Crystal; Space group; Theory; Remark; B/G ratio; Longitudinal sound velocity vL [km/s]; vt [km/s]; Debye-averaged speed of sound [km/s]; Debye temperature θD [K]; Minimum lattice thermal conductivity [W m-1 K-1]
ScMgGaSn; Pmmm; r2SCAN; metallic, and in good metals electrons carry most of the heat; 1.89; 4.65; 2.59; 2.88; 315; 0.74
In2Pd4Y3; C2/m, No. 12; r2SCAN; metallic, and in good metals electrons carry most of the heat; 3.08; 4.00; 1.91; 2.14; 229; 0.56
FeMn2GeN; P4/mmm, No. 123; r2SCAN; metallic, and in good metals electrons carry most of the heat; 1.83; 5.43; 3.05; 3.40; 439; 1.2
CuRh2Sr2; Immm, No. 71; r2SCAN; metallic, and in good metals electrons carry most of the heat; 2.37; 4.06; 2.11; 2.36; 250; 0.58
Ga4Pd3RhY2; P-4m2, No. 115; r2SCAN; metallic, and in good metals electrons carry most of the heat; 5.12; 4.42; 1.74; 1.97; 223; 0.64
GaPt2MgBa; I-4m2, No. 119; r2SCAN; metallic, and in good metals electrons carry most of the heat; 3.25; 3.46; 1.62; 1.82; 194; 0.48
Cu3CsO2; P-3m1, No. 164; r2SCAN; -; 2.12; 2.71; 1.46; 1.63; 176; 0.41
C9H15CoNO7P2; Cc, No. 9; r2SCAN+rVV10; -; 2.25; 4.87; 2.57; 2.88; 413; 1.3
Cs3LaY2S6; C2/m; r2SCAN+rVV10; -; 1.73; 4.36; 2.49; 2.77; 266; 0.54
GaNi3; P6_3/mmc, No. 194; r2SCAN; metallic, and in good metals electrons carry most of the heat; 2.42; 5.82; 3.01; 3.36; 449; 1.3
Co12HoB6; R-3m, No. 166; r2SCAN; metallic, and in good metals electrons carry most of the heat; 1.87; 6.66; 3.72; 4.14; 578; 1.7
K2TeCl6; P21/c; r2SCAN+rVV10; -; 2.61; 2.85; 1.43; 1.61; 157; 0.34